Computed values

We ran transition-state theory on rev-vdW-DF2//r2SCAN+rVV10 on HfCl4 adsorbed on a full inhibitor layer of aniline (bound by aniline → C6H6N* + H*; 4.5 per nm²), less one molecule per cell, on bare C54 TiSi₂(001) surface (1.57 nm² supercell) (remark: not checked against measurements; the slab has a lower form; with estimated vibrations) and found that its log10(k_des/s⁻¹) for molecular desorption at 150 °C is 12.2.

When tricarbonyl(trimethylenemethane)ruthenium adsorbed on a full inhibitor layer of bis(dimethylamino)dimethylsilane (bound by SiMe2(NMe2)2 + H* → SiC4H12N* + C2H7N; 3.1 per nm²), less one molecule per cell, on amorphous Ta₂O₅ with 4.7 OH/nm² (1.27 nm² supercell) is calculated with transition-state theory on r2SCAN+rVV10 (remark: not checked against measurements; one patch of a glass that a learned potential made; the slab has a lower form; with estimated vibrations), the log10(k_des/s⁻¹) for molecular desorption at 150 °C is 12.6.